First-principles data

N2Sc3Sn2Ti (P3m1) / r2SCAN / incompressibility 125 GPa
Co3Fe (I4/mmm) / SevenNet-l3i5 (machine-learned potential) / incompressibility 160 GPa
Li2MgZrSeS3 (Pm) / r2SCAN / incompressibility 54 GPa
BInIr3 (R-3m) / MACE-MPA-0 (machine-learned potential) / incompressibility 187 GPa
Hg2MgSeTe2 (P3m1) / PET-MAD-S 1.6 (machine-learned potential) / incompressibility 41 GPa
Sr2MgAl7 (P-4m2) / r2SCAN / incompressibility 55 GPa
Ti5Se4 (I4/m) / r2SCAN / incompressibility 90 GPa
gadolinium fluoride (GdF3) (P6_3/m) / PBEsol / incompressibility 68 GPa
CoLi4N2 (Immm) / PBEsol / incompressibility 52 GPa
Ga4Mn2Sc (I4/mmm) / HSE06 (remark: doubtful) / incompressibility 70 GPa
C16H10ZnN4O2 (P-1) / rVV10 / incompressibility 19 GPa
Pt6Ta7 (R-3m) / EAM (force field) / incompressibility 179 GPa